1. NaTlNpCl6 in P-31c: r²SCAN+U electric field gradient Vzz at Cl 5.12 ×10²¹ V/m², (Vxx − Vyy)/Vzz at the Cl site 0.56, abs(CQ) for Cl 10.1 MHz, max. NQR freq. (Cl) 5.32 MHz
2. SmRu2CP in Cmcm: r²SCAN Bader volume averaged over Sm sites 16.3 Å³, Bader volume averaged over Ru sites 15.6 Å³, Bader volume averaged over C sites 11.6 Å³, Bader volume averaged over P sites 15.4 Å³
3. Rb2NbSBr5 in #107: r²SCAN+rVV10 mean atomic volume 31.2 Å³ per atom
4. Ba2Sn3O8 in #12: r²SCAN hole effective mass along [010] 1.5 m_0, c-axis hole mass mh,c 2.6 m_0, hole effective mass perpendicular to the bc plane 17 m_0